First-principles data

Formula; Symmetry; Functional; Result
Ba2SnGeO6; P21; PBEsol; volume 17.4 A^3/atom
BaReF6; R-3; HSE06; largest single-site spin moment (m_max) 1.811 Bohr magnetons